{"compound": "RbMnBr3 (rubidium manganese bromide)", "space_group": "P63cm", "method": "r²SCAN+U+rVV10", "remark": "without LO-TO splitting", "highest phonon wavenumber at q = 0 (without LO–TO splitting) [cm⁻¹]": 227}
{"compound": "TmRbO2", "space_group": "R-3m", "system": "XPS O 1s signal, reference: IrO2, in space group 136", "method": "r2SCAN meta-GGA", "binding energy with respect to the top of the valence band [eV]": 527.45, "binding energy shift ΔEB [eV]": -2.55, "initial-state contribution to the binding energy shift [eV]": -4.26, "screening correction to the initial-state core-level shift [eV]": 1.71}
{"compound": "YbBi2O4Br", "space_group": "P4/mmm", "system": "at 600 K", "method": "r2SCAN meta-GGA", "ω at 50% κph accumulation (100 nm grains) [cm⁻¹]": 67, "ω at 90% κph accumulation (100 nm grains) [cm⁻¹]": 334}
{"compound": "SrSn4Te5", "space_group": "Immm", "method": "r²SCAN+rVV10", "remark": "has imaginary modes", "largest imaginary phonon frequency [cm⁻¹]": -32, "highest phonon frequency ω_max [cm⁻¹]": 169, "highest longitudinal-optic mode frequency at the Brillouin zone centre [cm⁻¹]": 169}
{"compound": "PdGd2BaO5", "space_group": "P4/mbm", "method": "r2SCAN meta-GGA", "Ba phonon band center [cm⁻¹]": 97, "Gd phonon band center [cm⁻¹]": 136, "Pd phonon band center [cm⁻¹]": 212, "O phonon band center [cm⁻¹]": 372}
{"compound": "rock-salt quicklime", "space_group": "Fm-3m", "observed": "electronic permittivity 3.27", "method": "r2SCAN meta-GGA", "scattering efficiency of the strongest Raman line [×10⁻⁹ per cm per sr]": 0, "spectrally integrated Raman efficiency (all bands) [×10⁻⁹ per cm per sr]": 0, "Tr(ε∞)/3": 3.52}
{"compound": "WNiDyNaO6", "space_group": "P21", "method": "r²SCAN+U and HSE06", "remark": "signs depend on the cell's orientation", "e34 [C/m2]": 0.50, "e36 [C/m2]": 0.00}
{"compound": "MgCu2O4", "space_group": "I41/a", "system": "hole carriers", "method": "r²SCAN + SOC", "remark": "The undoped crystal's own electrons and holes change the coefficient by 10 μV/K or more up to 10¹⁸ per cm³ at 600 K and up to 10¹⁹ at 900 K, and the second set's often at heavier doping and lower temperature too. Those values, of which some even have their sign reversed, hang on the gap, and on giving electrons and holes the same relaxation time. r2SCAN usually makes a gap too narrow; The holes are so heavy that they may hop rather than move in bands, which the calculation assumes", "maximum PF/τ at 300 K [×10¹⁰ W/(m K² s)]": 19, "maximum PF/τ at 600 K [×10¹⁰ W/(m K² s)]": 19, "maximum PF/τ at 900 K [×10¹⁰ W/(m K² s)]": 19}
{"compound": "BaCu2SnS4 (copper barium tin sulfide)", "space_group": "P3121", "method": "HSE06 + SOC", "intrinsic electrical conductivity in the a direction divided by the relaxation time at 900 K [×10¹⁸ per Ω m s]": 0.00025, "intrinsic c-axis conductivity per unit relaxation time (σc/τ) at T = 900 K [×10¹⁸ per Ω m s]": 0.00021}
{"compound": "GaNi2YSi", "space_group": "P4/nmm", "method": "r2SCAN meta-GGA", "plasma frequency [eV]": 4.8, "Fermi velocity vF (rms) [×10⁶ m/s]": 0.49, "total DOS at the Fermi level (both spins) [per eV per atom]": 0.58, "λ": 0.43, "transport e-ph coupling strength (λtr)": 0.46, "phonon energy at which the cumulative transport electron-phonon coupling reaches half its total [meV]": 16}
{"compound": "1T-Ta2CS2", "space_group": "P-3m1", "method": "r²SCAN+rVV10", "rms atomic displacement of tantalum per Cartesian direction at 0 K [angstrom]": 0.028, "rms atomic displacement of carbon per Cartesian direction at 0 K [angstrom]": 0.050, "rms atomic displacement of sulfur per Cartesian direction at 0 K [angstrom]": 0.044}
{"compound": "NaSCN (sodium rhodanide)", "space_group": "Pnma", "system": "conduction electrons", "method": "HSE06 + SOC", "thermoelectric power at 900 K and a carrier density of 1e+18 cm⁻³ [μV K⁻¹]": -790, "thermoelectric power at 900 K and a carrier density of 1e+19 cm⁻³ [μV K⁻¹]": -591, "thermoelectric power at 900 K and a carrier density of 1e+20 cm⁻³ [μV K⁻¹]": -394, "thermoelectric power at 900 K and a carrier density of 1e+21 cm⁻³ [μV K⁻¹]": -201}